crystal & space group & method & shear modulus [GPa] & Young's modulus [GPa] & Poisson ratio & density [g/cm³] & hydrostatic bulk modulus [GPa] & universal anisotropy index \\
\hline
MnFe(PO4)2 & P21/m & r2SCAN+U & 45.8 & 110 & 0.20 & 3.65 & 60.7 & 1.3 \\
Nb4MoSb4 & I4/m & DFT-r2SCAN & 58.3 & 145 & 0.24 & 8.29 & 90.5 & 0.74 \\
RbErZnTe3 & Cmcm & r2SCAN+rVV10 & 14.3 & 35.9 & 0.25 & 5.83 & 22.4 & 2.5 \\
Mg2ZnSi2 & P-1 & DFT-r2SCAN & 24.5 & 65.6 & 0.34 & 3.17 & 63.9 & 6.8 \\